First-principles data

According to MACE-MPA-0 (machine-learned potential), Co3Pt intermetallic (I4/mmm) (uniaxial strain ε = -1.5% along [001]) has an energy relative to the unstrained structure of 2.019 meV/atom and a longitudinal stress in uniaxial tension (+) or compression (−) of -3.510 GPa.
According to DFT (PBEsol), YPt2Zn3 intermetallic (P6/mmm) has a computed Eg of 0.00 eV.